{"compound": "hexagonal NbMoS4", "space_group": "P-6m2", "system": "neutral S vacancy (V_{S}) (next to 3 Nb), cell size N_atoms = 24", "method": "PBE", "electronic density of states near the Fermi level (within about 0.4 eV) [states/eV per atom]": 0.270}
{"compound": "tetragonal hafnium silicon telluride (100)", "space_group": "P4/nmm", "system": "5.5 Å slab", "method": "WC", "E_vac − E_F [eV]": 4.34}